Calculations on a Nb–vacancy defect pair (Nb$_{\mathrm{Hf}}$–V$_{\mathrm{O}}$) in m-HfO$_{2}$ (defect charge +2, S = 1/2, O position (3 × Hf, d$_{avg}$ = 2.08 Å), ~C1 point symmetry) with HSE yield a sum of Hf atomic spin populations of 0.17 electrons, a sum of Nb atomic spin populations of 0.56 electrons and a sum of O atomic spin populations of 0.28 electrons. With HSE, we obtain for W substituting for Hf in HfZrO$_{4}$ (Pc) (polar orthorhombic, Hf–Zr ordered on alternate (001) planes, defect charge -2, spin 1, roughly C1-symmetric) (remark: this charge is never the stable one) a sum of Hf atomic spin populations of 0.04 electrons, a sum of O atomic spin populations of 0.40 electrons, a sum of W atomic spin populations of 1.62 electrons and a sum of Zr atomic spin populations of -0.05 electrons.